Computed values

Within PBEsol+DMFT, Sr$_{2}$CuI$_{6}$ in C2/m is found to have a maximum dynamically screened moment of a d shell in the paramagnetic state of 0.010 μB, a maximum short-time (τ = 0) d-shell moment of 0.128 μB and a quasiparticle mass enhancement of 1.000.

Within PBEsol+DMFT, MnPt$_{7}$ in I4/mmm is found to have a maximum dynamically screened moment of a d shell in the paramagnetic state of 4.154 μB and a maximum short-time (τ = 0) d-shell moment of 4.234 μB.

CrO in P4$_{2}$/mmc was studied in PBEsol+DMFT (remark: not the ground state), where its maximum dynamically screened moment of a d shell in the paramagnetic state equals 3.760 μB and its maximum short-time (τ = 0) d-shell moment equals 3.844 μB.

Sc3Pd2Ni in P4/mmm was studied in PBEsol+DMFT, where its maximum dynamically screened moment of a d shell in the paramagnetic state equals 0.060 μB, its maximum short-time (τ = 0) d-shell moment equals 1.021 μB and its quasiparticle mass enhancement equals 1.069.

BaIrNiAu in R3m (at the lattice parameters of BaIrNiCu) was studied in PBEsol+DMFT, where its maximum dynamically screened moment of a d shell in the paramagnetic state equals 0.123 μB, its maximum short-time (τ = 0) d-shell moment equals 1.006 μB and its quasiparticle mass enhancement equals 1.226.

Pd$_{2}$InHf in P4/mmm (at the lattice parameters of Pd$_{2}$InAl) was studied in PBEsol+DMFT, where its maximum dynamically screened moment of a d shell in the paramagnetic state equals 0.017 μB, its maximum short-time (τ = 0) d-shell moment equals 0.761 μB and its quasiparticle mass enhancement equals 1.010.

Within PBEsol+DMFT, Fe8In in I4/mmm is found to have a maximum dynamically screened moment of a d shell in the paramagnetic state of 2.170 μB and a maximum short-time (τ = 0) d-shell moment of 2.555 μB.

YTi2 in R-3m was studied in PBEsol+DMFT, where its maximum dynamically screened moment of a d shell in the paramagnetic state equals 0.201 μB, its maximum short-time (τ = 0) d-shell moment equals 1.688 μB and its quasiparticle mass enhancement equals 1.185.

MnMoCo2 in P4/mmm was studied in PBEsol+DMFT, where its maximum dynamically screened moment of a d shell in the paramagnetic state equals 0.991 μB, its maximum short-time (τ = 0) d-shell moment equals 2.197 μB and its quasiparticle mass enhancement equals 1.982.

Within PBEsol+DMFT, Sc$_{3}$MoRu$_{2}$ in P4/mmm is found to have a maximum dynamically screened moment of a d shell in the paramagnetic state of 0.486 μB, a maximum short-time (τ = 0) d-shell moment of 1.936 μB and a quasiparticle mass enhancement of 1.199.

Sm$_{2}$Rh$_{6}$BC in Fm$\bar{3}$m was studied in PBEsol+DMFT, where its maximum dynamically screened moment of a d shell in the paramagnetic state equals 0.073 μB, its maximum short-time (τ = 0) d-shell moment equals 1.232 μB and its quasiparticle mass enhancement equals 1.160.

Within PBEsol+DMFT, ScNi$_{4}$Ga in Cmmm is found to have a maximum dynamically screened moment of a d shell in the paramagnetic state of 0.079 μB, a maximum short-time (τ = 0) d-shell moment of 1.009 μB and a quasiparticle mass enhancement of 1.351.

Within PBEsol+DMFT, Pd$_{3}$FeZn$_{2}$ in P4/mmm is found to have a maximum dynamically screened moment of a d shell in the paramagnetic state of 2.829 μB and a maximum short-time (τ = 0) d-shell moment of 2.929 μB.

Within PBEsol+DMFT, Fe2AlGa3O8 in R-3m (remark: not the ground state) is found to have a maximum dynamically screened moment of a d shell in the paramagnetic state of 3.846 μB and a maximum short-time (τ = 0) d-shell moment of 3.866 μB.

Within PBEsol+DMFT, TaMoS3Te in P3m1 is found to have a maximum dynamically screened moment of a d shell in the paramagnetic state of 0.077 μB, a maximum short-time (τ = 0) d-shell moment of 1.744 μB and a quasiparticle mass enhancement of 1.008.

Within PBEsol+DMFT, LaRh$_{3}$Al$_{2}$ in P6/mmm is found to have a maximum dynamically screened moment of a d shell in the paramagnetic state of 0.028 μB, a maximum short-time (τ = 0) d-shell moment of 1.149 μB and a quasiparticle mass enhancement of 1.064.